crystal	space group	system	theory	remark	formation energy [eV]
SnGe	P-3m1	neutral B interstitial, 36-atom cell, Ge-rich	LDA	doubtful	1.01